First-principles data

Ba$_{2}$ZrSnO$_{6}$ (space group P4/mmm), +3% [001] uniaxial strain, lateral dimensions fixed / DFT (LDA) (remark: doubtful) / directionally averaged hole effective mass (harmonic mean) 1.366 m_e
CuGaI$_{4}$ (space group I-4), +1.5% (001) biaxial strain / DFT-PBE (remark: doubtful) / directionally averaged hole effective mass (harmonic mean) 1.586 m_e